KIrTe2 (No. 166), element: Te by r2SCAN+rVV10, harmonic => root-mean-square displacement of Te along one axis at 298 K by r2SCAN with dispersion forces 0.087 Å